DFT results

Task: estimate the HSE06-D3(BJ) result for the band of the Si-O stretch of O bonded to Hf and Si (mixed with the Hf-O stretch of O bonded to Hf and Si; one mode per cell) at the reacting site after the step O-HfCl3* + H2Se → O-HfCl2(SeH)* + HCl (earlier: HfCl4 binds at O-H and loses Cl as HCl) on α-cristobalite SiO2(101) slab bearing 4.9 single silanols (≡Si-OH) per square nanometer of surface (lateral cell size 1.6 nm²) (remark: such values missed their lab check in r2SCAN+rVV10; the product may have lower forms).
Answer: harmonic wavenumber 1035 cm-1

Q: What does GGA-PBEsol give for the band of the antisymmetric Si-C stretch of C bonded to four Si (mixed with the Si-Cl stretch of Cl bonded to Si; the lower in wavenumber of 2 such; one mode per cell) at the reacting site after the step SiH2Cl2(g) → SiH2Cl* + Cl* (at the two atoms of one dimer (bare Si and bare C)) on otherwise hydrogen-saturated 2×1 silicon (001) surface (lateral cell size 2.4 nm²) (remark: the product may have lower forms)?
A: The harmonic wavenumber is 584 cm-1.